HSE06 run on a P vacancy near the interface of HfO2 on In-terminated InP(001), 2.0 Å into the InP from interface 2, the lower cation-terminated (001) face of InP against HfO2, at a site bonded to 4 In (remark: one site in one model; this method missed its lab check) finished: isotropic In-115 hyperfine coupling of the atom with the most spin (charge state +2) = 601.9 MHz